{"formula": "CuAl2 (copper dialuminide)", "sg": "I4/mcm, No. 140", "case": "random distribution of interstitial hydrogen, concentration of 2.9 per 100 host sites", "xc": "LDA on PBEsol geometries", "density of states at the Fermi level [states/(eV atom)]": 0.32}
{"formula": "TiSi (titanium monosilicide)", "sg": "Pnma, No. 62", "case": "suspended (100)-oriented film, 0.65 nm in thickness,, 8 atomic planes, both surfaces ending in Ti 0.86 Å above the adjacent Si plane as cut", "xc": "r²SCAN", "density of states at the Fermi level [states/(eV atom)]": 0.172}
{"formula": "amorphous Ru2Al3 (a-Ru2Al3)", "case": "amorphized by a melt-quench cycle", "xc": "PBEsol", "remark": "a learned potential made the glass", "density of states at the Fermi level [states/(eV atom)]": 0.45, "energy above the I4/mmm crystal [eV/atom]": 0.280}
{"formula": "CoSi2 (cobalt disilicide)", "sg": "Fm-3m, No. 225", "case": "random distribution of P on the Si sublattice, 9% of Si sites, equivalent to 5.8 per 100 total lattice sites", "xc": "LDA on PBEsol geometries", "density of states at the Fermi level [states/(eV atom)]": 0.29}